ThCr2Si2-type BaCu₂S₂, +5.4% shear deformation between [001] and [100] by GW (G0W0@PBE) → calculated band gap 0.8 eV; vs lab value: unstrained BaCu2S2 (α, Pnma): band gap 2.3 eV
CGe₅Si₄ (Imm2), +1% (001) biaxial strain, out-of-plane dimension fixed by WC → calculated band gap 0.0 eV
Sc4Se3Te3 (R-3m), +1.5% biaxial strain in the (0001) plane by vdW-DF → calculated band gap 0.7 eV
BaFeO₆S (P312) by HSE → calculated band gap 3.0 eV
Al₆BSb₈Sc (P3m1) by TPSS → calculated band gap 0.0 eV
BaBr₂H₄O₂ (C2/m), fixed SrH₄O₂Br₂ cell by HSE → calculated band gap 6.3 eV
Bi₃O₁₆SbV₄ (P2), +1.6% (100) biaxial strain, out-of-plane dimension fixed by GGA-PBEsol → calculated band gap 2.0 eV
Cl₆InKTiTl (R3), +2% biaxial strain parallel to (112̄0) by HSE → calculated band gap 2.7 eV
BiI₆InK₂ (R3) by HSE12s → calculated band gap 1.8 eV
TeAsI (P3m1) by sX-LDA → calculated band gap 1.2 eV
Ag₄BaSn (F4̄3m) by PBEsol+SOC → calculated band gap 0.0 eV
B-tantalum(V) oxide, +2% biaxial strain parallel to (100) by GW (G0W0@HSE06) → calculated band gap 5.1 eV; vs lab value: unstrained Ta2O5 (phase not stated): band gap 3.9 eV